DFT results

platinum nickel silicide (Pt5Ni3Si8) (Pm), neutral V_Pt center (site 1 of 5), 32-atom cell
functional: DFT-r2SCAN
mean outward shift of the defect site's first shell of neighbours: -0.099 Å
largest shift of a host atom: 0.370 Å

yttrium gallium telluride (Y6GaTe5) (C2/m), neutral V_Y center (site 2 of 2), 36-atom cell
functional: DFT-r2SCAN
mean outward shift of the defect site's first shell of neighbours: -0.013 Å
largest shift of a host atom: 0.054 Å

intermetallic Ta2MoRh9 (P4/mmm), neutral V_Rh center (site 4 of 4), 48-atom cell
functional: DFT-r2SCAN
mean outward shift of the defect site's first shell of neighbours: -0.046 Å
largest shift of a host atom: 0.101 Å

ordered Ta0.25Nb0.75As0.5P0.5 (C2), neutral V_As center (site 2 of 2), 32-atom cell
functional: DFT-r2SCAN
mean outward shift of the defect site's first shell of neighbours: 0.002 Å
largest shift of a host atom: 0.050 Å